{"formula": "Sc2SiO5", "sg": "I4_1/amd, tetragonal", "case": "temperature: 600 K", "xc": "r²SCAN", "median speed of heat-carrying phonons along the highest-κ direction [km/s]": 3.4, "median heat-carrier lifetime in the most thermally conductive direction [ps]": 1.4}
{"formula": "YbCdGe", "sg": "P-62m, hexagonal", "case": "holes in the valence band", "xc": "r2SCAN + spin-orbit coupling", "remark": "The undoped crystal's own electrons and holes change the coefficient by 10 μV/K or more up to 10²¹ per cm³ at 300 K, up to 10²¹ at 600 K and up to 10²¹ at 900 K, and the second set's often at heavier doping and lower temperature too. Those values, of which some even have their sign reversed, hang on the overlap, and on giving electrons and holes the same relaxation time. r2SCAN can close a real gap", "thermoelectric power (TEP) at 300 K with doping of 1e+18 per cubic centimetre [μV/K]": -109, "thermoelectric power (TEP) at 300 K with doping of 1e+19 per cubic centimetre [μV/K]": -108, "thermoelectric power (TEP) at 300 K with doping of 1e+20 per cubic centimetre [μV/K]": -104, "thermoelectric power (TEP) at 300 K with doping of 1e+21 per cubic centimetre [μV/K]": -66}